First-principles data

| formula | space group | functional | lowest optical phonon at the zone centre (negative if imaginary) [cm⁻¹] | mean electronic relative permittivity | long-wavelength refractive index (mean over directions) | birefringence (extraordinary less ordinary index) |
|---|---|---|---|---|---|---|
| FrNa2AsO4 | I-42m | DFT-PBEsol | 74.10 | 2.914 | 1.707 | 0.006 |